optB88-vdW//rev-vdW-DF2 gives the reaction WO(OH)Cl2* → WO2Cl2* + H* on Si-terminated tetragonal WSi2(112) (remark: this method puts whole depositions too far uphill; the surface itself rearranges) a ΔE_r (each adsorbed species calculated separately) of -1.04 eV.

DLPNO-CCSD(T)/CBS//B3LYP-D4 plus ωB97M-V/SMD solvation predicts that the cleavage of the Si–Br bond in SiH3-Br by aqueous HF (associative pathway, 3 additional explicit waters, etchant concentration 1 mol/L) (remark: this method missed its lab check) has a ΔG_RC relative to isolated reactants (T = 25 °C) of 28.3 kJ/mol, a ΔG‡(TS1) relative to separated reactants (Si–F formation + 2 H transfers, 25 °C) of 32.7 kJ/mol, a G(adduct intermediate) − G(separated reactants) at 25 °C of 1.1 kJ/mol and a relative Gibbs energy of the post-reaction complex (25 °C, separated reactants as zero) of -18.2 kJ/mol.

DD-PBE0 on HSE06 geometries gives N replacing O in monoclinic HfO2 (No. 14) (charge 0, spin 1/2, on the O site with 3 Hf at a mean 2.08 Å, about C1 symmetry, nucleus: O with 3 Hf at 2.04 to 2.14 Å, 2.8 Å from the atom with the most spin) (remark: this charge is never the stable one) a Fermi contact hyperfine coupling a_iso of ¹⁷O of -8.35 MHz, a uniaxial hyperfine constant b of the oxygen-17 nucleus (A∥ = a + 2b) of -5.25 MHz, a C_Q(¹⁷O) of -0.67 MHz and a spin density integrated over the atom's Voronoi cell of 0.031 electrons.

RPBE//rev-vdW-DF2 predicts that an adlayer of RuCp on Ru(10-15) (1.69 nm² cell) (remark: not checked against measurements) has an adlayer formation energy per adsorbate at 0.6/nm², with bulk Ru, gaseous CH4 and gaseous H2 as reference states of 5.29 eV, an adlayer formation energy per adsorbate at 1.2/nm², with bulk Ru, gaseous CH4 and gaseous H2 as reference states of 5.41 eV, an adlayer formation energy per adsorbate at 1.8/nm², with bulk Ru, gaseous CH4 and gaseous H2 as reference states of 5.52 eV, an adlayer formation energy per adsorbate at 2.4/nm², with bulk Ru, gaseous CH4 and gaseous H2 as reference states of 5.61 eV, an adlayer formation energy per adsorbate at 3.0/nm², with bulk Ru, gaseous CH4 and gaseous H2 as reference states of 6.08 eV and an adlayer formation energy per adsorbate at 3.5/nm², with bulk Ru, gaseous CH4 and gaseous H2 as reference states of 6.36 eV.

GGA-PBEsol predicts that vacancy-compensated Al-doped Pca2₁ Hf0.5Zr0.5O2, Al on 6.25% of cation sites and vacancies on 1.56% of O sites ((001) film, +2% biaxial strain, one Hf15Zr15Al2O63 SQS) (remark: not checked against measurements) has a unit-cell edge length a of 5.335 Å, a b of 5.115 Å and a c-axis lattice constant of 4.988 Å.

GGA-PBEsol gives Sr-doped rutile TiO2 with 1 Sr replacing Ti and 1 O vacancy per 16 formula units (clamped single-domain crystal at 0 K, lowest-energy atomic arrangement found, optimized at zero stress, space group Cm, referred to ideal rutile axes a ≤ b) (remark: the same calculation in r2SCAN+rVV10 missed its lab check; the rutile cell is partly reconstructed; the rutile cell can't hold a distortion that may lower it; the cell is polar, so this may be a frozen ferroelectric's response; undoped rutile TiO2 comes out much too soft) a lowest principal static k-value of 52.3, a median eigenvalue of the static permittivity tensor ε_s of 145 and a static relative permittivity ε_r (maximum principal value) of 194.

r²SCAN+rVV10 with HSE06 band edges gives a Mo interstitial defect in In4AsP3 (No. 215) (ordered phase of the alloy) (remark: a lower state may be missing) a lower end of the stable charge-state range of 0.00 e.

HSE06 gives B replacing N in ScAl7N8 (No. 8) (ordered alloy, Wyckoff position 2a, coordinated by 4 Al at an average distance of 1.94 Å) a nearest-neighbour B–Al distance, charge state -1 of 2.03 Å, an off-center distance of the B dopant, charge state -1 of 0.07 Å, a nearest-neighbour B–Al distance, charge state -2 of 2.00 Å and an off-center distance of the B dopant, charge state -2 of 0.11 Å.